a-InGaZnO4 (low density, 5.53 g/cc), O atom (neighbours Ga at 1.88 Å (which has 4 O), Ga at 1.91 Å (4 O), Zn at 2.06 Å (4 O), Zn at 2.40 Å (4 O); 2.29 Å from the defect) at an O vacancy (charge 0; the missing O was bonded to 1 In, 1 Ga and 1 Zn; nearest metals Zn at 2.2 Å, In at 2.2 Å, Ga at 2.6 Å, Zn at 3.2 Å and Zn at 3.3 Å) / LAK with a full core hole on r2SCAN geometries (remark: such values missed their lab check; a learned potential made the glass; it may ionize in a larger cell) / ΔE_onset (O K-edge XAS, relative to the same atom without the defect): -0.02 eV / centre-of-gravity shift of the O K-edge absorption spectrum with respect to the same atom in the defect-free cell: -0.24 eV